Simulation summary

At the r²SCAN+rVV10 level, H<sub>3</sub>AsO<sub>3</sub> (arsenous acid) (R-3) shows an atomic volume of 10.2 Å³/atom. According to HSE06, BaSr<sub>4</sub>CaO<sub>6</sub> (P3m1) has a formation enthalpy of -2.73 eV atom⁻¹. At the PBE level, KHfS2 (P63/mmc) shows a crystallographic density D<sub>x</sub> of 5.30 g/cm3, an energy above the convex hull of competing phases of 58 meV atom⁻¹, a crystal binding energy relative to isolated atoms of 4.79 eV atom⁻¹ and a density of states at the Fermi energy of 0.54 per eV per atom. At the r2SCAN level, Sc<sub>5</sub>MgCoRu (Cm) shows a largest atomic magnetic moment of 0.86 Bohr magnetons, a magnetisation μ<sub>0M</sub> of 0.01 T, an absolute DOS spin polarization at E<sub>F</sub> of 5 % and an E(lowest non-FM order) − E(FM) of 11 meV per magnetic atom. According to r2SCAN, TlPb<sub>4</sub>CuTe<sub>5</sub> (I-4) has an electron effective mass in the lightest direction of 0.18 m_0, a m*<sub>e</sub> along the heaviest axis of 0.29 m_0, an electron DOS mass of 0.611 m_0, an energy separation to the next conduction band at the CBM of 0.41 eV, a hole effective mass in the lightest direction of 0.488 m_0 and a hole effective mass in the heaviest direction of 0.772 m_0. According to r²SCAN+rVV10, averaged at 300 K, TaNbS6 (P-1) has a mean hole effective mass m<sub>h</sub>* of 1.85 m_0. According to a calculation of effective masses (r²SCAN on HSE06's structure, without spin-orbit coupling), AlSbO<sub>4</sub> (aluminum antimonate) (Cmmm) has a hole effective mass in the lightest direction of 1.06 m_0, a hole effective mass in the heaviest direction of 1.77 m_0, a splitting between the top two valence bands at the VBM of 0.69 eV, a smallest r2SCAN-calculated vertical energy difference between the electron band and the next band near the CB edge of 3.54 eV and a minimum splitting between the top two valence bands near the VBM of 0.60 eV. At the HSE06 level, K<sub>2</sub>Pb<sub>2</sub>Ge<sub>2</sub>O<sub>7</sub> (P-3) shows a calculated VBM–CBM gap of 4.13 eV.